Calculated properties

DFT (PBE) run on TaNb2VC2 [Cm], +3.6% uniaxial strain along [100] finished: density of states within about 0.2 eV of the Fermi level = 0.426 states/eV per atom, energy relative to the unstrained cell = 8.217 meV/atom, uniaxial stress, positive in tension = 6.179 GPa
DFT (r2SCAN) run on Cl2Cu3O4Sr2 [I4/mmm, #139], lattice parameters set to Sr2Cu3O4Br2 values finished: calculated band gap = 0.0 eV